Q: What does r²SCAN give for CsCoFeO4 (I-4)?
A: The maximum on-site magnetic moment is 3.23 Bohr magnetons and the energy change from FM to the most stable non-FM ordering is -684 meV per magnetic atom.